Computed values

With DFT-PBEsol, we obtain for rhombohedral CoNi2Al (R-3m) a calculated electronic band gap of 0.00 eV.

Calculations on an isolated sheet of Mn2FeO6 with DFT-HSE06 (remark: not the ground state) yield a magnetization M of 0.89 μ_B/atom.

Calculations on orthorhombic CaCd2ZnO4 (Amm2) with MACE-MPA-0 (machine-learned potential) yield a bulk elastic modulus of 86 GPa.

Calculations on monoclinic Cd2Sn4S3Se3 (P2/m) with PBE0 yield a calculated electronic band gap of 1.02 eV.